Calculated properties

r2SCAN run on nitrogen vacancy with added oxygen near the interface between Si3N4 and (001) silicon, at a depth of 2.1 Å in amorphous Si3N4 from interface 1 (remark: one site in one model; not checked against measurements) finished: binding energy of O relative to a free O atom (positive if bound), charge state 0 before and after binding = 7.94 eV
HSE06 run on As dangling bond backed by one each of As, Ga and In, with an O atom added, near the interface of Al2O3 on As-terminated In0.5Ga0.5As(001), top interface Al2O3/In0.5Ga0.5As(001) with As termination, no. 1, 0.9 Å on the In0.5Ga0.5As side (remark: one site in one model; the site was built around H, so may be tight; a lower structure may be missing; the passivant doesn't stay bonded at the defect; the defect moves or rebonds away from this site; not checked against measurements) finished: Eb vs. free O atom (EF = Ec of In0.5Ga0.5As, > 0 if bound) = 5.63 eV
r2SCAN run on Si dangling bond (backed by two N and one O) with added O near the interface of Si2N2O on Si(001), at a depth of 3.4 Å in amorphous Si2N2O from interface 2 (remark: one site in one model; the site was built around H, so may be tight; a lower structure may be missing; the passivant also bonds to other atoms; not checked against measurements) finished: binding energy of O relative to a free O atom (positive if bound), charge state -1 before and after binding = 8.03 eV, O detachment energy to a free atom (electron chemical potential at the Si valence band top, positive if bound) = 5.50 eV, dissociation energy to release a free O atom with the Fermi level at midgap of Si (positive if bound) = 6.26 eV, Eb vs. free O atom (EF = EC of Si, positive if bound) = 7.02 eV